alpha-alumina, technetium substituting for aluminum, net spin 2 μB at charge 0 and 1 μB at charge -1 by DFT-HSE06 -> mass-weighted displacement ΔQ between charge states 0 and -1 1.00 amu^½ Å, maximum atomic displacement between charge states 0 and -1 0.08 Å
IGZO (P2/m, monoclinic), silicon substituting for gallium neighboring a vacant indium site, with its cations ordered, on the In site with 6 O neighbours at a mean 2.19 Å, net spin 2 μB at charge 0 and 1 μB at charge -1 by HISS (remark: one charge is never the lowest (negative U); the same atoms are lower as another defect) -> mass-weighted displacement ΔQ between charge states 0 and -1 3.08 amu^½ Å, maximum atomic displacement between charge states 0 and -1 0.20 Å
arsenic vacancy near the Al2O3/In0.5Ga0.5As(110) interface, 3.1 Å into the In0.5Ga0.5As from interface 1, the upper (110) face of In0.5Ga0.5As against Al2O3, at a site bonded to 2 Ga + 2 In by DFT-HSE06 (remark: one site in one model; one charge is only metastable; includes a wider rearrangement of the stack; not converged with the cell's size; this method missed its lab check; includes rebonding) -> mass-weighted displacement ΔQ between charge states -1 and -2 14.2 amu^½ Å
aluminum nitride, manganese substituting for aluminum, net spin 2 μB at charge +2 and 3 μB at charge +1 by DFT-r2SCAN -> mass-weighted displacement ΔQ between charge states +2 and +1 1.07 amu^½ Å, maximum atomic displacement between charge states +2 and +1 0.12 Å